{"compound": "NbOI₂-type monolayer NbOI₂", "system": "optimized from a polar starting geometry", "method": "LDA", "remark": "not checked against measurements; it has no polar well", "lattice constant along the metal-oxygen chain axis [Å]": 3.834, "lattice constant along the halogen-bridged axis [Å]": 7.402, "geometric thickness (between the outermost planes of atomic centers) [Å]": 4.53, "metal dimerization (long minus short metal-metal distance across the halogen bridges) [Å]": 1.231}
{"compound": "Cl atom transfer from adsorbed SiCl₂I₂ to the Si-terminated NiSi₂(111) surface, leaving SiClI₂*", "method": "RPBE//rev-vdW-DF2", "remark": "a lower path, on which other bonds change too, may exist; the reactant is unbound in this method, so this means little", "intrinsic activation energy of the surface step, from the adsorbed reactant [eV]": 0.93}